MS-PBEl predicts that tetragonal Nb2TaAu2 (space group I4/mmm) has a heat of formation of -0.2 eV atom⁻¹.
DFT (PBEsol) gives rhombohedral V3PO7 (space group R3m) (spins up-up-down) (remark: doubtful: the gap is so narrow that the bands may be crossed or inverted) a calculated bandgap energy of 0.1 eV.